Simulation summary

a-SiO₂ with a surface OH coverage of 4.1 per nm², reaction C3H9Si* + H2 → C3H10Si + H* at a full inhibitor layer of (dimethylamino)trimethylsilane (bound by SiMe3(NMe2) + H* → SiC3H9* + C2H7N; 2.8 per nm²), 1.45 nm² cell by r2SCAN+rVV10 (remark: one patch of a glass that a learned potential made; the slab has a lower form) => product-state length of the newly formed H–O bond 0.96 angstrom